Simulation summary

Crystal & Symmetry & Functional & Unit-cell parameter a [Å] & Cell parameter along the c axis [Å] & Volumetric mass density [g cm⁻³] & Mean nearest-neighbour distance [Å] & Shortest bond length from Tl to its first coordination sphere [Å] & Distance from Tl to its farthest first-shell neighbor [Å] \\
\hline
ordered TlGaSe₁.₅Te₀.₅ & P3m1 & PBE+D3(BJ) & 4.023 & 16.34 & 6.618 & 2.644 & 2.713 & 2.858 \\